First-principles data

cubic MgTaRuIr (F$\bar{4}$3m, #216) | MACE-MPA-0 (machine-learned potential) | G$_H$ 102.5 GPa | Hill Young's modulus E$_H$ 268.0 GPa | elastic constant C$_{11}$ 342.2 GPa | elastic constant C$_{12}$ 176.6 GPa | elastic constant C$_{44}$ 118.2 GPa | Poisson's ratio (Voigt–Reuss–Hill average) 0.307
trigonal InAl$_3$As$_2$Bi$_2$ (P3m1, #156) | PET-MAD-S 1.6 (machine-learned potential) | G$_H$ 25.80 GPa | Hill Young's modulus E$_H$ 66.42 GPa | elastic constant C$_{11}$ 84.10 GPa | elastic constant C$_{12}$ 35.36 GPa | elastic constant C$_{13}$ 30.25 GPa | elastic constant C$_{33}$ 109.6 GPa
tetragonal Rb$_2$CaMgBi$_2$ (P$\bar{4}$m2, #115) | r2SCAN | G$_H$ 10.99 GPa | Hill Young's modulus E$_H$ 27.71 GPa | elastic constant C$_{11}$ 41.01 GPa | elastic constant C$_{12}$ 8.38 GPa | elastic constant C$_{13}$ 11.60 GPa
tetragonal MgSb$_2$O$_6$ (P$\bar{4}$2$_1$m, #113), cell parameters taken from MgBi$_2$O$_6$ | PBEsol | G$_H$ 60.71 GPa | Hill Young's modulus E$_H$ 144.8 GPa | elastic constant C$_{11}$ 122.4 GPa | elastic constant C$_{12}$ 40.57 GPa | elastic constant C$_{13}$ 51.42 GPa | elastic constant C$_{33}$ 194.0 GPa
Sc2AuGa3 (P3m1) | PET-MAD-S 1.6 (machine-learned potential) | G$_H$ 51.57 GPa | Hill Young's modulus E$_H$ 129.7 GPa | elastic constant C$_{11}$ 169.6 GPa | elastic constant C$_{12}$ 90.09 GPa | elastic constant C$_{13}$ 41.19 GPa | elastic constant C$_{33}$ 136.1 GPa
monoclinic Ba$_3$Ag$_2$P$_4$ (C2/m, #12) | PET-OMat-S (machine-learned potential) | G$_H$ 30.79 GPa | Hill Young's modulus E$_H$ 77.05 GPa | Poisson's ratio (Voigt–Reuss–Hill average) 0.251 | polycrystalline P-wave velocity 4.154 km/s | speed of sound (shear waves, polycrystal) 2.395 km/s | elastic Debye temperature θ$_D$ 267.8 K
orthorhombic PbTe (Cmcm, #63) | PBEsol | G$_H$ 19.90 GPa | Hill Young's modulus E$_H$ 51.65 GPa | elastic constant C$_{11}$ 54.08 GPa | elastic constant C$_{12}$ 30.56 GPa | elastic constant C$_{13}$ 36.91 GPa | elastic constant C$_{33}$ 73.85 GPa [experimental value: PbTe (Fm-3m): shear modulus = 21.1 GPa (300 K, from measured sound speeds, ultrasonic pulse-echo), Young's modulus = 56.9 GPa]
rhombohedral W$_4$Cr$_9$ (R$\bar{3}$m, #166) | MACE-MPA-0 (machine-learned potential) | G$_H$ 85.27 GPa | Hill Young's modulus E$_H$ 223.3 GPa | elastic constant C$_{11}$ 318.4 GPa | elastic constant C$_{12}$ 144.8 GPa | elastic constant C$_{13}$ 128.6 GPa | elastic constant C$_{33}$ 317.8 GPa
TiCu3 (Pm-3m) | EAM (force field) | G$_H$ 19.65 GPa | Hill Young's modulus E$_H$ 54.14 GPa | elastic constant C$_{11}$ 78.04 GPa | elastic constant C$_{12}$ 71.59 GPa | elastic constant C$_{44}$ 51.06 GPa | Poisson's ratio (Voigt–Reuss–Hill average) 0.378
tetragonal CoCuO$_4$ (I4$_1$md, #109), cell parameters taken from IrCuO$_4$ | PET-OMat-S (machine-learned potential) | G$_H$ 32.97 GPa | Hill Young's modulus E$_H$ 87.62 GPa | elastic constant C$_{11}$ 150.3 GPa | elastic constant C$_{12}$ 23.24 GPa | elastic constant C$_{13}$ 71.09 GPa | elastic constant C$_{33}$ 145.6 GPa
orthorhombic Cu$_2$Se (Cmcm, #63) | SevenNet-l3i5 (machine-learned potential) | G$_H$ 15.26 GPa | Hill Young's modulus E$_H$ 40.69 GPa | Poisson's ratio (Voigt–Reuss–Hill average) 0.333 | polycrystalline P-wave velocity 3.142 km/s | speed of sound (shear waves, polycrystal) 1.571 km/s | elastic Debye temperature θ$_D$ 198.6 K [experimental value: Cu2Se (α, Fm-3m): Debye temperature = 235 K]
rhombohedral SrSnF$_6$ (R$\bar{3}$m, #166) | LDA (remark: doubtful: the cell is unstable against strain in DFT) | G$_H$ 31.41 GPa | Hill Young's modulus E$_H$ 84.74 GPa | elastic constant C$_{11}$ 135.4 GPa | elastic constant C$_{12}$ 77.72 GPa | elastic constant C$_{13}$ 54.80 GPa | elastic constant C$_{33}$ 201.2 GPa